At the rev-vdW-DF2//r²SCAN+rVV10 level, the etch step *Nb + *Cl → NbCl(g) (the Nb is an adatom, and takes Cl from the terrace) on Nb(110) with 0.8×10¹⁴ Cl/cm² on its terrace (cell area 1.23 nm²) (remark: not checked against measurements; its electronic state is in doubt; the open-shell product is less sure) shows a reaction energy (to the separated products) of 6.03 eV and a desorption energy of the gaseous product of 5.84 eV.

At the transition-state theory on RPBE//r²SCAN+rVV10 level, the etch step (*O)2SiF2 + HF(g) + H2O(g) → (*O)SiF3 + *OH + H2O(g) (HF breaking the Si-O back bond, with H2O as the proton's relay; once the site has reacted with 1 HF) on crystalline SiO₂ in the α-cristobalite form, (101) face, with 4.9 F atoms/nm² (cell area 1.63 nm²) (remark: r2SCAN+rVV10 missed its lab check on barriers) shows a log10 of the rate constant of crossing the barrier in s⁻¹ (from the adsorbed state, 25 °C) of -5.1.

At the r²SCAN level, Cl on O's site in amorphous In-Ga-Zn oxide (In:Ga:Zn = 5:1:6) (mean over sites, Fermi level at the conduction band minimum, against ½Cl2 and ½O2) (remark: a learned potential made the glass; not checked against measurements; some sites trap no further electrons) shows a formation energy (charge +1) of 1.06 eV.

At the r²SCAN+rVV10 level, the C interstitial in 3R-InSe (remark: a lower state may be missing; the spin is unsure) shows a unpaired electrons (charge +1) of 1, a unpaired electrons (charge 0) of 0.0 and a local moment on the C atom (charge +1, in its PAW sphere) of 0.08 μB.

According to B2GP-PLYP-D3(BJ)//ωB97X-D3(BJ), the gas-phase dissociative electron attachment e⁻ + tBuI → tBu⁻ + I (parent molecule: tert-butyl iodide) (remark: not checked against measurements) has a thermochemical threshold energy at 0 K of 2.40 eV.

According to LAK on r²SCAN geometries, an O atom (bonded to 1 In, 1 Ga and 2 Zn; 2.90 Å from the defect) at interstitial H (charge -1; as a hydroxyl; nearest metals Zn at 2.3 Å, Zn at 2.5 Å, In at 2.8 Å, In at 2.8 Å and Zn at 2.9 Å) in a-InGaZnO (In:Ga:Zn = 3:1:2) (remark: such values missed their lab check; a learned potential made the glass; it may ionize in a larger cell; metals trap two of the electrons, and in HSE06 such forms are almost never as stable as charge +1) has a quadrupole coupling C_Q of ¹⁷O of -3.35 MHz.

At the ωB97M-V//PBE0-D3(BJ) level, the gas-phase reaction Si(OEt)4 + H2O → Si(OH)(OEt)3 + EtOH (remark: not checked against measurements; the barrier from the reactants' complex may be much higher) shows an activation enthalpy at 298 K (one step, from separated reactants) of 83.7 kJ/mol, a Gibbs energy of activation at 298 K and 1 bar (one step, from separated reactants) of 134 kJ/mol, a Gibbs energy of activation at 500 K and 1 bar (one step, from separated reactants) of 167 kJ/mol and a Gibbs energy of activation at 700 K and 1 bar (one step, from separated reactants) of 200 kJ/mol.

According to r²SCAN, an In atom (bonded to 5 O; 2.20 Å from the defect) at an O vacancy holding one H (charge -1; as H on metal; the missing O was bonded to 3 In; nearest metals In at 2.0 Å, In at 2.2 Å, In at 2.3 Å, Ga at 3.2 Å and Zn at 3.6 Å) in low-density a-InGaZnO₄ (ρ = 4.75 g/cm³) (remark: such values missed their lab check, which had only other elements; a learned potential made the glass; it may ionize in a larger cell; metals trap two of the electrons, and in HSE06 such forms are almost never as stable as charge +1) has a quadrupole coupling C_Q of ¹¹⁵In of 335 MHz and a field-gradient asymmetry η of 0.67.